First-principles data

Task: estimate the HSE06 result for Ca_Ga–Zn_Ga in wurtzite gallium(III) nitride (#186) (charge -1, spin 1/2, about Cs symmetry).
Answer: combined contribution of all calcium atoms to the net spin magnetisation 0.04 electrons, combined contribution of all gallium atoms to the net spin magnetisation -0.01 electrons, combined contribution of all nitrogen atoms to the net spin magnetisation 0.96 electrons and combined contribution of all zinc atoms to the net spin magnetisation 0.01 electrons

Q: What does PBE0-D3(BJ) on r²SCAN+rVV10 geometries give for the reaction Si-O + H2 → Si-H + H-O of one molecule with one Si-O bond in amorphous Zn2SiO4 (at the bond with the lowest transition state found) (remark: barely checked against measurements; a learned potential made the glass; probably about 0.2 eV too low, to judge by coupled cluster on molecules; the search is unsure in glasses with a metal; reducing the cations instead may be far more favourable; a higher saddle may lie on the way; includes the molecule's move from another atom, where it may react more easily)?
A: The activation barrier ΔE‡ referenced to the molecule's most stable precursor state at the bond is 1.23 eV.

Task: estimate the HSE06 on r²SCAN+rVV10 geometries result for wurtzite Al0.75Sc0.25N with Mg on 4.17% of the cation sites and Hf on 4.17% of the cation sites (stress-free, one quasi-random Al32Sc12Hf2Mg2N48 cell, lowest unconstrained path found for polarization reversal in 48 formula units).
Answer: calculated E_g (at the transition state) 4.12 eV

Q: What does ωB97M-V/C-PCM//B3LYP-D4 give for the Si-Si bond-breaking attack of OH⁻(aq) on the Si(SiH3)F2-SiH3 cluster model of silicon (6 further explicit waters, etchant at 1 mol/L, associative path) (remark: this method missed its lab check; the change with temperature is unreliable; the vibrations don't confirm a saddle)?
A: The lg(k/s⁻¹) per bond from Eyring theory at 80 °C and c(etchant) = 1 mol/L is 7.2.

Task: estimate the r2SCAN result for the point defect Fe_i in cubic NiSi2 (nickel disilicide) (#225) (remark: not checked against measurements; it pushes an atom of Ni off its site).
Answer: solution energy of Fe relative to bulk Fe 0.51 eV

Q: What does RPBE//rev-vdW-DF2 give for WCl6_ads + H_ads → WCl5_ads + HCl_ads on the Si-terminated tetragonal WSi2(112) surface pre-covered by 7.2 hydrogen atoms per square nanometre (1.24 nm² cell) (remark: the layer rearranges into a higher form than its reference, and a lower one may exist; a ligand has nearly left the adsorbed molecule)?
A: The ΔE‡ from the separately adsorbed reactants is 1.91 eV.

Task: estimate the r²SCAN+rVV10//rev-vdW-DF2 result for the reaction chd* → cyclo[CH2CHCHCHCHCH]* + H* on Ir(111) precovered with 1.9 (MeCp) per nm² (1.61 nm² cell, chd: 1,3-cyclohexadiene) (remark: the same calculation in rev-vdW-DF2 missed its lab check on clean surfaces' barriers; any barrier to entering the layer is left out).
Answer: E_TS relative to the gas-phase reactant -1.96 eV

Task: estimate the r²SCAN-D4/SMD//B3LYP-D4 result for the aqueous cleavage of the Ga-N bond of GaCl2(H2O)-NH2 (a cluster model of GaN) by HCl (3 further explicit waters, etchant at 1 mol/L, its parts already together, a path on which the metal first binds the new group) (remark: this method missed its lab check; includes the metal's uptake of water; the metal may hold too few waters).
Answer: ΔG_TS1 relative to the sum of the isolated reactants (Ga–Cl bond making, T = 25 °C) 15.3 kJ mol⁻¹ and free-energy change from the separated reactants to the second transition state (Ga–N bond scission accompanied by hydrogen transfer) at 25 °C 33.7 kJ mol⁻¹